First-principles data

crystal & system & method & remark & ¹⁷O quadrupole coupling C_Q (eQV_zz/h) [MHz] & EFG tensor asymmetry \\
\hline
amorphous InGaZnO$_4$ with a low mass density of 5.53 g cm⁻³ & O atom (bonded to 1 In, 1 Ga and 2 Zn at 1.83 to 2.61 Å), sample 7, generated by quenching, no defect introduced & r2SCAN & such values missed their lab check; a learned potential made the glass & 2.87 & 0.85 \\